Calculated properties

Q: What does HSE give for Ta_Si in diamond cubic elemental silicon in No. 227 (0 charge state, electron spin 1/2, approximately tetragonal (D2d) center)?
A: The net unpaired spin on all silicon atoms combined is 0.27 electrons and the net unpaired spin on all tantalum atoms combined is 0.73 electrons.